DFT results

r²SCAN run on interstitial C in the coincidence interface of NiSi₂(111), terminated by Si, with TiN(111), terminated by N, lowest-energy interstitial position, area per solute 0.88 nm², commensurate at 7:12 surface cells, twist angle of 10.9°, in-plane strains of -2.8% and -2.8% in TiN (remark: not checked against measurements; an idealized interface, with no sites tried inside the TiN) finished: energy of the segregated solute minus that of the solute at an interstitial site in bulk NiSi₂ = -2.31 eV